{"formula": "single Ta adatom on bare CoSi2(111), ending in a Si-Co-Si trilayer", "xc": "rev-vdW-DF2", "remark": "the same calculation in r2SCAN+rVV10 missed its lab check on metal adatoms", "adsorption energy relative to the free atom (negative = bound) [eV]": -8.166}